Calculated properties

Ca2Ti2S3O3 (#42) was studied in r²SCAN (remark: doubtful: the cell and its end members may not have kept one structure), where its energy relative to the composition-weighted average of CaTiO3 and CaTiS3 in their I4/mcm forms equals 26.36 meV atom⁻¹.

Ca2Ti2SO5 (#42) was studied in HSE06 (remark: doubtful: the cell and its end members may not have kept one structure), where its energy relative to the composition-weighted average of CaTiO3 and CaTiS3 in their I4/mcm forms equals -6.180 meV atom⁻¹.